Computed values

Stillinger-Weber (force field) gives orthorhombic Cd3S2Se(0 1 0) surface in Fdd2, orthorhombic (12.5 Å film) a surface energy of 0.85 J/m².
PBEsol gives the (11-20) surface of KBiTe2 in R-3m (6.8 Å film) a surface energy of 0.45 J/m².
PET-OMAD-S (machine-learned potential) gives the (001) surface of PdBiTe in P213 (6.6 Å film) a surface energy of 0.52 J/m².
LDA predicts that rock salt AgF(0 0 1) surface (7.3 Å film) (remark: doubtful: it includes the strain energy of another functional's geometry) has a surface energy of 0.49 J/m².
HSE06 gives monoclinic ordered In0.5GaAl0.5O3(1 1 0) surface in C2/c, monoclinic (13.0 Å film) a surface energy of 0.97 J/m².
SevenNet-0 (machine-learned potential) gives tetragonal BaCuSF(1 0 0) surface in P4/nmm, tetragonal (16.1 Å film) a surface energy of 0.27 J/m².
PET-OMat-S (machine-learned potential) gives cubic Ti6CSb2(1 0 1) surface in Fm-3m, cubic (9.6 Å film) a surface energy of 1.25 J/m².
HSE06 predicts that the (010) surface of La3Co2Ga3 in C2/m (6.5 Å film) (remark: doubtful: it includes the strain energy of another functional's geometry) has a surface energy of 1.29 J/m².